First-principles data

* ZrMnZn3Cu (R3m): HSE06 (remark: doubtful: it includes the strain energy of another functional's geometry) excess enthalpy over a mechanical mixture of F-43m ZrMnZn4 and F-43m ZrMnCu4 -29.68 meV atom⁻¹